First-principles data

CaMgSbI (R3̄m); r2SCAN+rVV10; effective mass of conduction electrons within the a–b plane: 0.28 m0; effective mass of electrons along the crystallographic c axis: 2.4 m0
Ni₂RuZnN (P4/mmm); r²SCAN (remark: metallic, and in good metals electrons carry most of the heat); Pugh ratio (K/G): 2.42; compressional wave velocity: 6.36 km/s; transverse sound velocity: 3.28 km/s; vm: 3.67 km/s; TD: 490 K; lower limit of lattice thermal conductivity: 1.4 W/(m K)
Ti₄Rh₃Ir (P4/mmm); r²SCAN; unscreened intraband plasma energy: 5.33 eV; smallest principal value of unscreened ħω_p: 4.80 eV; lowest bulk plasmon energy: 11.96 eV; percentage of solar radiation absorbed by an opaque slab: 42 %; luminous transmittance of a 10 nm thick film: 21 %; hyperbolic spectral bandwidth Δ(ħω): 0.00 eV
CaScMg6 (P-6m2); r²SCAN; G: 17.7 GPa; E: 45.9 GPa; Poisson ratio (ν): 0.30; ρ: 1.95 g cm⁻³; B: 38.3 GPa; universal anisotropy factor AU: 1.1